Si2Cl6 adsorbed on a free monolayer of MoS2, coverage 0.72 per nm², intact by r2SCAN+rVV10 => minimum nonbonded Cl(ads)···S(surf) distance 3.67 Å, largest Si-Si bond length change upon adsorption 0.031 Å, largest change in Si–Cl bond distance upon adsorption 0.002 Å